First-principles data

1. decomposition of surface-bound CF₂O to surface-bound CF₂ and oxygen adatom on Rh(211): rev-vdW-DF2 O-C distance in the transition state (breaking bond) 2.09 Å, magnitude of the transition state's imaginary frequency (rigid slab) 355 cm-1, net Bader charge on the adsorbate in the transition state -0.73 e, zero-point correction to the forward barrier -0.04 eV